Computed values

Rb2AgRhCl6 (P-3m1), interstitial H; the study of a defect (r2SCAN+rVV10, against HSE06's band edges); formation energy of interstitial H⁺ at the valence-band top 0.34 eV; defect's formation energy in mid-gap, under the growth that favours it 1.59 eV